Task: estimate the DFT-r2SCAN result for N on O's site next to a vacancy of O in HfZrO4 in Pc (polar orthorhombic phase, Hf and Zr in alternate (001) planes, charge +1, on the O site with 2 Hf at 2.04 to 2.13 Å and 1 Zr at 2.17 Å and the O site with 2 Hf at 2.13 to 2.25 Å and 2 Zr at 2.13 to 2.26 Å) (remark: such values missed their lab check).
Answer: ΔEB(O 1s) w.r.t. perfect bulk (initial-state approx., 1 atom, 3.3 Å from defect center) 0.17 eV, ΔEB(O 1s) w.r.t. perfect bulk (initial-state approx., 1 atom, 3.6 Å from defect center) 0.32 eV, ΔEB(O 1s) w.r.t. perfect bulk (initial-state approx., 1 atom, 3.7 Å from defect center) 0.15 eV, ΔEB(O 1s) w.r.t. perfect bulk (initial-state approx., 1 atom, 3.9 Å from defect center) 0.29 eV and ΔEB(O 1s) w.r.t. perfect bulk (initial-state approx., 1 atom, 5.3 Å from defect center) 0.53 eV

Task: estimate the DFT-r2SCAN result for As on Si's site next to a vacancy of O in alpha-quartz SiO2 in P3221 (charge -1) (remark: such values missed their lab check).
Answer: ΔEB(O 1s) w.r.t. perfect bulk (initial-state approx., 1 atom, 2.0 Å from defect center) -1.15 eV, ΔEB(O 1s) w.r.t. perfect bulk (initial-state approx., 1 atom, 2.1 Å from defect center) -1.23 eV, ΔEB(O 1s) w.r.t. perfect bulk (initial-state approx., 1 atom, 2.6 Å from defect center) -2.88 eV, ΔEB(O 1s) w.r.t. perfect bulk (initial-state approx., 1 atom, 2.9 Å from defect center) -1.08 eV, ΔEB(O 1s) w.r.t. perfect bulk (initial-state approx., 1 atom, 3.2 Å from defect center) -1.04 eV and ΔEB(O 1s) w.r.t. perfect bulk (initial-state approx., 1 atom, 3.3 Å from defect center) -1.15 eV

Task: estimate the DFT-r2SCAN result for the V_O–Zn_Al complex in alpha-Al2O3 in #167 (charge state -1) (remark: such values missed their lab check).
Answer: O 1s binding energy shift from the defect-free crystal in the initial-state approximation, for one atom 3.0 Å from the defect centre (lower value of 2 site types at this distance) -0.25 eV, initial-state O 1s core-level binding energy shift relative to the pristine crystal for an atom 3.0 Å from the defect center (higher value of 2 inequivalent site types at that distance) -0.08 eV, ΔEB(O 1s) w.r.t. perfect bulk (initial-state approx., 1 atom, 3.1 Å from defect center) -0.14 eV, O 1s binding energy shift from the defect-free crystal in the initial-state approximation, for one atom 3.3 Å from the defect centre (lower value of 2 site types at this distance) -1.46 eV and initial-state O 1s core-level binding energy shift relative to the pristine crystal for an atom 3.3 Å from the defect center (higher value of 2 inequivalent site types at that distance) -0.21 eV

Task: estimate the DFT-r2SCAN result for the N_i–Si_Hf complex in monoclinic HfO2 (charge state -1, at the O site coordinated by 4 Hf at 2.14–2.25 Å) (remark: such values missed their lab check).
Answer: ΔEB(O 1s) w.r.t. perfect bulk (initial-state approx., 1 atom, 1.9 Å from defect center) 0.48 eV, O 1s core-electron binding energy shift ΔCEBE referenced to defect-free bulk (initial-state model, mean of 2 atoms at a distance of 2.1 Å from the defect centre) 0.48 eV, ΔEB(O 1s) w.r.t. perfect bulk (initial-state approx., 1 atom, 2.4 Å from defect center) 0.50 eV, ΔEB(O 1s) w.r.t. perfect bulk (initial-state approx., 1 atom, 2.5 Å from defect center) -0.98 eV, ΔEB(O 1s) w.r.t. perfect bulk (initial-state approx., 1 atom, 2.6 Å from defect center) -0.84 eV and ΔEB(O 1s) w.r.t. perfect bulk (initial-state approx., 1 atom, 2.8 Å from defect center) -0.85 eV

Task: estimate the DFT-r2SCAN result for Mg on Zn's site next to interstitial O in InGaZnO4 in P2/m (Ga and Zn ordered in rows, charge +2) (remark: such values missed their lab check).
Answer: O 1s binding energy shift from the defect-free crystal in the initial-state approximation, for one atom 3.3 Å from the defect centre (lower value of 2 site types at this distance) 0.18 eV, initial-state O 1s core-level binding energy shift relative to the pristine crystal for an atom 3.3 Å from the defect center (higher value of 2 inequivalent site types at that distance) 0.50 eV, ΔEB(O 1s) w.r.t. perfect bulk (initial-state approx., 1 atom, 3.4 Å from defect center) 0.51 eV, ΔEB(O 1s) w.r.t. perfect bulk (initial-state approx., 1 atom, 3.6 Å from defect center) 0.80 eV, ΔEB(O 1s) w.r.t. perfect bulk (initial-state approx., 1 atom, 3.8 Å from defect center) 1.10 eV and ΔEB(O 1s) w.r.t. perfect bulk (initial-state approx., 1 atom, 4.0 Å from defect center) 0.97 eV

Q: What does DFT-r2SCAN give for Pd_Zr in monoclinic ZrO2 (charge state 0) (remark: such values missed their lab check)?
A: The initial-state ΔEB(O 1s) w.r.t. perfect crystal (one atom at r = 2.0 Å from defect center, 4th highest value of 4 site types at this r) is 0.43 eV, the initial-state O 1s core-level shift (CLS, binding-energy scale) from the perfect lattice for one atom in the shell 2.0 Å from the defect center, ranked 3rd of the shell's 4 site classes by decreasing value is 0.61 eV, the initial-state O 1s core-level binding energy shift relative to the pristine crystal for an atom 2.0 Å from the defect center (2nd highest value among 4 inequivalent site types at that distance) is 0.69 eV, the initial-state O 1s ΔBE referenced to the defect-free host (1 atom, distance to defect center 2.0 Å, algebraic maximum over 4 nonequivalent sites at that distance) is 0.98 eV, the ΔEB(O 1s) w.r.t. perfect bulk (initial-state approx., 1 atom, 2.1 Å from defect center) is 0.35 eV and the ΔEB(O 1s) w.r.t. perfect bulk (initial-state approx., 1 atom, 2.2 Å from defect center) is 0.18 eV.

Task: estimate the DFT-r2SCAN result for Zn on Ga's site next to interstitial H in beta-Ga2O3 in C2/m (charge 0, on the Ga site with 4 O at 1.84 to 1.87 Å) (remark: such values missed their lab check).
Answer: ΔEB(O 1s) w.r.t. perfect bulk (initial-state approx., 1 atom, 3.6 Å from defect center) 0.06 eV

Task: estimate the DFT-r2SCAN result for the N_O–In_Zn complex in wurtzite ZnO (charge state 0) (remark: such values missed their lab check).
Answer: O 1s core-electron binding energy shift ΔCEBE referenced to defect-free bulk (initial-state model, mean of 3 atoms at a distance of 2.6 Å from the defect centre) 0.31 eV, O 1s core-electron binding energy shift ΔCEBE referenced to defect-free bulk (initial-state model, mean of 4 atoms at a distance of 3.4 Å from the defect centre) -0.07 eV, O 1s core-electron binding energy shift ΔCEBE referenced to defect-free bulk (initial-state model, mean of 3 atoms at a distance of 4.0 Å from the defect centre) -0.14 eV and ΔEB(O 1s) w.r.t. perfect bulk (initial-state approx., 1 atom, 4.3 Å from defect center) 0.16 eV